W [Im-3m], ordered alloy with niobium at a site fraction x = 1/16 on the tungsten sublattice, W15Nb cell in Pm-3m, no net charge, uniaxial-stress tension in [100], other stress components zero; r²SCAN; deformation energy ΔE at 1% strain in tension 2.2 meV/atom; deformation energy ΔE at 2.5% strain in tension 13.3 meV/atom; deformation energy ΔE at 5% strain in tension 49.1 meV/atom; deformation energy ΔE at 7.5% strain in tension 102.0 meV/atom; deformation energy ΔE at 10% strain in tension 167.1 meV/atom; deformation energy ΔE at 12.5% strain in tension 238.2 meV/atom
PtAl2 [Fm-3m], fluorite-type structure, in tension along [211], other stresses relaxed; r²SCAN (remark: past the first instability in r2SCAN); deformation energy ΔE at 7.5% strain in tension 33.4 meV/atom; deformation energy ΔE at 8.1% strain in tension 38.3 meV/atom; deformation energy ΔE at 8.8% strain in tension 43.2 meV/atom; deformation energy ΔE at 10% strain in tension 48.3 meV/atom
WC [P-6m2], structure type WC, tensile axis ∥ [0001], other σij = 0; r²SCAN (remark: past the first instability in r2SCAN); deformation energy ΔE at 30% strain in tension 1494.6 meV/atom; deformation energy ΔE at 32.5% strain in tension 1658.9 meV/atom; deformation energy ΔE at 35% strain in tension 1818.0 meV/atom
Mo [Im-3m], ordered alloy with aluminum at a site fraction x = 1/16 on the molybdenum sublattice, Mo15Al cell in Pm-3m, no net charge, uniaxial-stress tension in [100], other stress components zero; r²SCAN; deformation energy ΔE at 1% strain in tension 1.7 meV/atom; deformation energy ΔE at 2.5% strain in tension 10.4 meV/atom; deformation energy ΔE at 5% strain in tension 39.1 meV/atom; deformation energy ΔE at 7.5% strain in tension 82.2 meV/atom; deformation energy ΔE at 10% strain in tension 136.1 meV/atom; deformation energy ΔE at 12.5% strain in tension 196.2 meV/atom
HfC [Fm-3m], under uniaxial tension along [110], all other stress components relaxed; r²SCAN (remark: past the first instability in r2SCAN); deformation energy ΔE at 17.5% strain in tension 405.7 meV/atom; deformation energy ΔE at 20% strain in tension 505.4 meV/atom; deformation energy ΔE at 22.5% strain in tension 609.7 meV/atom; deformation energy ΔE at 25% strain in tension 717.1 meV/atom; deformation energy ΔE at 27.5% strain in tension 825.9 meV/atom; deformation energy ΔE at 30% strain in tension 934.6 meV/atom
AlN [F-43m], in shear on (111) along [1-10], other stresses relaxed; r²SCAN; deformation energy (35% strain in shear) 249.0 meV/atom
BAs [F-43m], in biaxial tension in (100), equal strains in the plane, free along its normal; r²SCAN; strain energy at 24% biaxial strain 913.1 meV/atom; strain energy at 26% biaxial strain 1018.2 meV/atom; strain energy at 28% biaxial strain 1119.6 meV/atom
SiO2 [P41212], α-cristobalite type, shear plane (010), shear direction [100], other stresses relaxed to zero; r²SCAN (remark: past the first instability in r2SCAN); deformation energy (56% strain in shear) 389.7 meV/atom